Crystal & Case & Method & Isotropic ¹⁷O hyperfine coupling a [MHz] & Axial ¹⁷O hyperfine coupling b (A∥ = a + 2b) [MHz] & Quadrupole coupling eQVzz/h of ¹⁷O [MHz] & Net spin on the atom (in its Voronoi cell) [electrons] \\
\hline
low quartz (SiO$_{2}$) & N$_{\mathrm{O}}$–Ga$_{\mathrm{Si}}$ complex, charge 0, spin 1, about C1 symmetry, nucleus: O with 1 Si at 1.59 Å and 1 Ga at 1.77 Å, 2.8 Å from the atom with the most spin & PBEsol on HSE06 geometries & -5.86 & -6.55 & -4.52 & 0.081 \\